crystal & symmetry & functional & ρ [g/cm3] & ΔE vs. competing phases [meV per atom] & cohesive energy (E$_{coh}$) [eV/atom] & N(E$_{F}$) [per eV per atom] \\
\hline
trigonal LaHf$_{4}$Mo$_{2}$ & P3 & r2SCAN meta-GGA & 11.21 & 69 & 5.81 & 0.81 \\